Simulation summary

With HSE06, we obtain for the N$_{O}$–Zn$_{i}$ complex in zincite (zinc oxide) (charge +2, spin 1/2, about C1 symmetry, nucleus: O with 4 Zn at 1.94 to 1.99 Å, 3.18 Å from the atom with the most spin) a p-orbital spin population in the atom's PAW sphere of 0.042 electrons.

With r²SCAN+rVV10, we obtain for one zinc atom on free-standing monolayer 1H-MoSe$_{2}$ with a vacancy of one molybdenum and all its six selenium neighbours (where it lands) a Zn Bader charge of 0.03 e, a Hirshfeld-partitioned spin magnetization on Zn of 0.02 μ_B, a total spin magnetic moment of 2 μ_B and a shortest Zn-Mo distance of 2.99 angstrom.

With LDA, we obtain for rutile TiO2 with 1 Si for Ti in 8 formula units ((110) film at +2% biaxial strain, space group P1, the ideal rutile cell's axes a ≤ b) (remark: not checked against measurements; functionals disagree on how polar it is; for one orientation of the dopants; undoped rutile TiO2 comes out much too soft; includes local shifts around the defects) a polar displacement parallel to a averaged over titanium sites of 0.011 angstrom, a b component of the average Ti polar displacement of 0.015 angstrom and an average polar displacement of Ti along c of 0.035 angstrom.

Calculations on an O atom (in a molecule with no bond to the surface; bonded to H and C; donating an H bond to O) of intact adsorbed acetic acid on a-SiO$_{2}$ functionalized with OH at 4.1 groups/nm² (coverage 0.69 per nm²) with HSE06 ΔSCF on r²SCAN+rVV10 geometries (remark: not checked against measurements; one small patch, and a learned potential made the glass; the surface is metastable, as it has a lower form) yield an O 1s binding energy shift relative to O bonded to H and C in gas-phase AcOH of -0.44 eV.

With optB88-vdW//rev-vdW-DF2, we obtain for SiCl$_{2}$* on Co/Si-terminated CoSi$_{2}$(110) (remark: the same calculation in rev-vdW-DF2 missed its lab check on binding energies) a Gibbs adsorption energy within the harmonic approximation at 200 °C and 10 Pa of -0.85 eV, a Gibbs adsorption energy within the harmonic approximation at 300 °C and 10 Pa of -0.60 eV and a Gibbs adsorption energy within the harmonic approximation at 400 °C and 10 Pa of -0.35 eV.

Calculations on N$_{Ga}$ in α-gallium nitride (charge +1, C3v symmetry, local vibrational mode: the highest of 5, 2-fold degenerate) with r2SCAN (remark: may lie within the host's longitudinal optical band) yield a harmonic wavenumber shift Δν for ¹⁵N-for-¹⁴N substitution at the defect's nitrogen atom of -10.6 1/cm.

With r²SCAN+rVV10, we obtain for SiH$_{3}$/hydroxylated α-Al$_{2}$O$_{3}$(0001), bridging OH density 15.3 nm⁻² (coverage 0.73 per nm², intact) a deformation energy of the substrate of 0.01 eV, an adsorbate strain energy (distortion/interaction analysis) of 0.00 eV, an interaction term of the adsorption energy, with adsorbate and surface in their deformed geometries of -0.31 eV, a dispersion component of the adsorption energy from the nonlocal correlation functional of -0.15 eV, a zero-point energy change upon adsorption (ΔZPE) of 0.05 eV and a top harmonic vibrational wavenumber of the adsorbate of 2229 1/cm.

With harmonic transition-state theory on RPBE//rev-vdW-DF2, we obtain for the elementary step CpH* → (Cp)* + H* over Mo(111) a log₁₀ of the forward rate constant k$_{f}$ (s⁻¹) at 200 °C of 8.9, a log₁₀ of the forward rate constant k$_{f}$ (s⁻¹) at 300 °C of 9.6, a log₁₀ of the forward rate constant k$_{f}$ (s⁻¹) at 400 °C of 10.2, a common logarithm of the rate constant of the back reaction in s⁻¹ per site, at 300 °C and unit coverages of 1.2 and a log10 of the reaction probability per gas-surface collision at 300 °C of -0.1.

With optB88-vdW on rev-vdW-DF2 geometries, we obtain for an ordered monolayer of the thiol C4H10S (R-SH → RS* + ½ H2, R = butyl) on pristine Cu(100) (4.51 molecules per nm², 2 per cell) (remark: not checked against measurements; without the metal adatoms that real thiolates bind) an energy change per molecule on reaction of the gas with the uncoated surface (negative if energy is released) of -1.80 eV.

With r2SCAN, we obtain for a Ga atom (bonded to 4 O; 3.96 Å from the defect) at an O vacancy holding two H (charge +2; as one H on metal and a hydroxyl; the missing O was bonded to 2 In and 1 Zn; nearest metals In at 2.0 Å, Zn at 2.5 Å, Zn at 2.8 Å, Zn at 3.7 Å and Ga at 4.0 Å) in amorphous InGaZnO4 of low density (4.75 g/cm³) (remark: not checked against measurements; a learned potential made the glass; includes a lasting rearrangement of the glass; without the cell's charged background, about 0.2 eV higher per unit of positive charge; with the core hole its sign may differ) an initial-state gallium 1s core-electron binding energy minus its mean value in the film without defects of 0.48 eV and an initial-state chemical shift of the Ga 1s XPS binding energy from the same atom's defect-free value of 0.20 eV.

With rev-vdW-DF2, we obtain for Zr(NEtMe)4 adsorbed on Ru(0001), with a quarter layer of O in hcp hollows (2×2) (coverage 0.57 per nm², intact) (remark: not checked against measurements) an adsorption energy, negative when adsorption is favourable of -2.34 eV.

With CCSD(T)//ωB97X-D3(BJ), we obtain for gaseous Ru(CO)(CNMe) (name: carbonyl(methyl isocyanide)ruthenium) (remark: not checked against measurements; lacks the spin-orbit correction) a vertical electron detachment energy of the anion of 1.93 eV.